DFT results

Crystal  Symmetry  Functional  Calculated band gap E_g [eV]
LiKO  C2/c, no. 15  hybrid DFT (HSE06)  3.6